DFT results

formula & symmetry & functional & result \\
\hline
Mn$_{2}$FeF$_{6}$ & P4$_{2}$/mnm & r2SCAN+U & electron occupation of the 3d subshell per manganese atom 5.1; occupied Mn 3d band centre relative to the VBM -2.60 eV; electron occupation of the 3d subshell per iron atom 6.1; occupied Fe 3d band centre relative to the VBM -3.30 eV; electron occupation of the 2p subshell per fluorine atom 5.8; occupied F 2p band centre relative to the VBM -5.41 eV \\
Mg$_{2}$NiRh & P4/mmm & DFT-r2SCAN & C$_{11}$ 204 GPa; C$_{12}$ 50.8 GPa; C$_{13}$ 88.1 GPa; C$_{33}$ 167 GPa; C$_{44}$ 82.6 GPa; C$_{66}$ 45.7 GPa \\
Sc5SiTe5 & C2/m & r2SCAN+rVV10 & average Bader charge of Sc 1.62 e; average Bader charge of Si -1.95 e; average Bader charge of Te -1.23 e \\
chernovite-(Y) (YAsO$_{4}$) & - & DFT-r2SCAN & m$_{e}$* (DOS) 0.49 m_0; 300 K effective density of conduction-band states N$_{C}$ 8.6e+18 cm^-3; E$_{CB2}$ − E$_{CB1}$ 1.82 eV; m$_{h}$* 3.2 m_0; effective hole mass for density of states calculations 5.1 m_0; effective density of states in the valence band at 300 K 2.9e+20 cm^-3 \\
Pb3Si2O7 & R-3c & DFT-r2SCAN & electron effective mass in the ab plane 1.7 m_0; electron effective mass along the c axis 1.5 m_0 \\
Rb$_{3}$Dy$_{3}$TeS$_{8}$ & R$\bar{3}$m & r2SCAN+rVV10 & average volume of rubidium atoms by Bader partitioning 27.8 Å3; average volume of dysprosium atoms by Bader partitioning 15.8 Å3; average volume of tellurium atoms by Bader partitioning 19.7 Å3; average volume of sulfur atoms by Bader partitioning 32.5 Å3 \\
CoPtZn$_{2}$ & Fm$\bar{3}$m & DFT-r2SCAN & small-sphere absorption in water over the 400–700 nm range 20 μm²/μm³; small-sphere absorption in water over the 700–1350 nm range 3.6 μm²/μm³ \\
Mn$_{2}$FeGe & P4/mmm & DFT-r2SCAN & total magnetic moment per atom 0.00 μB/atom \\